{"compound": "In2O3 in the amorphous state", "system": "O atom (bonded to 4 In; 3.39 Å from the defect) at an O vacancy holding one H (charge +1; as H on metal; the missing O was bonded to 3 In; nearest metals In at 2.1 Å, In at 2.2 Å, In at 2.3 Å, In at 3.1 Å and In at 3.2 Å)", "method": "r2SCAN meta-GGA", "remark": "such values missed their lab check; a learned potential made the glass", "¹⁷O C_Q [MHz]": 1.70, "EFG tensor asymmetry": 0.35}
{"compound": "gas-phase oxidative addition CuCp + CH3OH → CuH(CH3O)Cp", "method": "PBE0-D3(BJ)//ωB97X-D3(BJ)", "remark": "the same calculation in ωB97M-V missed its lab check on activation energies", "enthalpy barrier at 298 K with respect to the free reactants on the singlet potential energy surface [kJ/mol]": 71.5}
{"compound": "O2* dissociation to 2 O* on Ir(100)", "method": "r2SCAN+rVV10//rev-vdW-DF2", "remark": "the same calculation in rev-vdW-DF2 missed its lab check; it probably has a faster way to split", "forward activation barrier from the adsorbed reactant [eV]": 0.14, "Ea,app (from the gas-phase reactant) [eV]": -1.80}
{"compound": "amorphous multicomponent oxide with In, Ga and Zn cations in a mole ratio of 3:2:1", "system": "O atom (bonded to 2 In and 1 Ga at 1.82 to 2.05 Å), melt-quench model no. 8, without defects", "method": "r2SCAN meta-GGA", "remark": "such values missed their lab check; a learned potential made the glass", "¹⁷O C_Q [MHz]": 4.50, "EFG tensor asymmetry": 0.63}
{"compound": "a free-standing (111) film of 5 cation layers cut from polar orthorhombic (Pca21) HfO2", "system": "polar axis c, with 4 × (O added as a peroxide) on each face per 45 Å² cell", "method": "r2SCAN+rVV10", "remark": "not checked against measurements; the relaxation didn't fully converge; without spin, though a triplet is lower in r2SCAN+rVV10", "average bond length in cation layer 1 from the positive polar surface [Å]": 2.124, "average bond length in cation layer 2 from the positive polar surface [Å]": 2.140, "average bond length in cation layer 3 from the positive polar surface [Å]": 2.130, "average bond length in cation layer 4 from the positive polar surface [Å]": 2.124, "average bond length in cation layer 5 from the positive polar surface [Å]": 2.126}
{"compound": "a Ga dangling bond (backed by three N) near the interface of SiO2 on the polar faces of GaN", "system": "0.7 Å into the GaN from interface 1, the Ga face, (0001), of GaN against SiO2, total charge 0, reaction: among the atoms of Ga-H + HCl, a step that breaks Ga-H and O-H and forms Ga-Cl and H-H", "method": "HSE06 hybrid DFT", "remark": "one path at one site in one model; not checked against measurements", "energy change of the reaction (products minus reactants) [eV]": -0.09}
{"compound": "HfO2 in the polar orthorhombic Pca2_1 structure with Mg replacing 3.12% of the cations and O vacancies on 1.56% (compensating) and 1.56% (uncompensated) of the O sites", "system": "zero stress, single Hf31MgO62 SQS, lowest-energy unconstrained switching path found, 32 f.u. reversed", "method": "r2SCAN+rVV10", "volume per cation at the transition state [Å³]": 32.73, "calculated band gap Eg (at the transition state) [eV]": 2.1}
{"compound": "beta-gallium(III) oxide", "system": "Si-Fe pair (Si_Ga–Fe_Ga), global-minimum configuration found for each charge state", "method": "HSE06 hybrid DFT", "remark": "the supercell may bias an open shell's anisotropy; not checked against measurements", "rate of change of formation energy with (001) in-plane biaxial tensile strain at charge 0 [meV/%]": -31, "slope of defect formation energy vs. axial tensile strain, uniaxial stress in the [100] direction, q = 0 [meV/%]": -13}
{"compound": "gaseous TiCp2", "system": "name: bis(cyclopentadienyl)titanium", "method": "binary-encounter-Bethe (BEB) theory on G0W0 levels//ωB97X-D3(BJ)", "remark": "not checked against measurements", "8 eV total electron ionisation (EI) cross-section [Å²]": 0.372, "10 eV total electron ionisation (EI) cross-section [Å²]": 1.63, "12 eV total electron ionisation (EI) cross-section [Å²]": 3.37, "15 eV total electron ionisation (EI) cross-section [Å²]": 6.73, "20 eV total electron ionisation (EI) cross-section [Å²]": 12.8, "30 eV total electron ionisation (EI) cross-section [Å²]": 21.3}
{"compound": "cubic gallium(III) phosphide", "system": "Ga antisite on the P site, charge -1, spin 1/2, about Cs symmetry, nucleus: P with 4 Ga at 2.35 to 2.37 Å, 3.97 Å from the atom with the most spin", "method": "DD-PBE0 on HSE06 geometries", "remark": "the isotropic part lacks core polarization", "A_iso(³¹P) [MHz]": 33.8, "³¹P anisotropic hyperfine coupling constant b (A∥ = a + 2b) [MHz]": 11.7}
{"compound": "amorphous In-Ga-Zn oxide (In:Ga:Zn = 1:1:2)", "system": "O atom (bonded to 1 In and 3 Zn; 3.29 Å from the defect) at an O vacancy holding one H (charge +1; as H on metal; the missing O was bonded to 2 In and 2 Zn; nearest metals Zn at 1.7 Å, In at 2.2 Å, In at 2.5 Å, Zn at 2.7 Å and Ga at 3.2 Å)", "method": "r2SCAN meta-GGA", "remark": "such values missed their lab check; a learned potential made the glass", "¹⁷O C_Q [MHz]": 2.85, "EFG tensor asymmetry": 0.46}
{"compound": "amorphous indium-zinc oxide (2:1 In:Zn)", "system": "In atom (neighbours O at 2.01, 2.04, 2.08, 2.22 and 2.34 Å; nearest metal In at 3.23 Å; 3.64 Å from the defect) at an O vacancy (charge +2; the missing O was bonded to 4 In and 1 Zn; nearest metals Zn at 2.3 Å, In at 2.4 Å, In at 2.4 Å, In at 2.5 Å and In at 2.8 Å)", "method": "HSE06 on r2SCAN geometries", "remark": "such values missed their lab check, which had only other elements; a learned potential made the glass; includes a lasting rearrangement of the glass", "quadrupole coupling constant C_Q of ¹¹⁵In [MHz]": 237, "EFG tensor asymmetry": 0.82}